At the r2SCAN+SOC level, ScPtPdIn (F-43m) (-1.2% biaxial strain in the (111) plane) shows a D(E) averaged from about 0.2 eV below to about 0.2 eV above EF of 0.450 states/eV per atom, a mean carrier speed at the Fermi energy of 6.797 10⁵ m/s, a strain energy of 4.191 meV/atom and a mean biaxial stress (tension positive) of -3.237 GPa.

At the PBEsol+D3(BJ) level, PCl3 (P63) shows a cell volume per atom of 25.8 Å³/atom.

According to rev-vdW-DF2, Hf2SrPb2O7 (I4/mmm) (remark: doubtful: it includes the strain energy of another functional's geometry) has a ΔEf of -2.84 eV/atom.

According to PBEsol, VGaO4 (P2/c) has a calculated minimum vertical band gap of 1.519 eV.

At the PBEsol level, TaNb3Mn2 (Fmm2) shows an incompressibility of 198 GPa.

According to r2SCAN+SOC, NbGaPd2 (F222) (remark: doubtful: the cell and its end members may not have kept one structure) has a formation energy referenced to the I4/mmm phases of NbPd3 and NbGa3 of 36.59 meV/atom.

According to DD-r2SCANH, FrLiHgTe2 (I-4m2) has a calculated Eg of 1.71 eV.

At the SevenNet-0 (machine-learned potential) level, AgPt2B (P-3m1) (remark: without LO-TO splitting) shows a highest optical phonon frequency at Γ of 419 cm^-1.